First-principles data

Q: What does r2SCAN give for In2O3 (space group C2/m, #12)?
A: The calculated electronic band gap is 1.2 eV.
Experimentally, In2O3 (Ia-3) has an optical gap of 3.75 eV (undoped).

Task: estimate the B3PW91 result for CdSiPSb (space group I212121, #24).
Answer: calculated smallest valence-to-conduction band gap at the same k-point 1.448 eV

Task: estimate the r2SCAN+rVV10 result for CoGe2I6 (space group C2/m).
Answer: enthalpy of formation -0.5 eV/atom

Q: What does RPA@r2SCAN give for AlGaTi (space group P-6m2, #187)?
A: The enthalpy of formation is -0.3 eV/atom.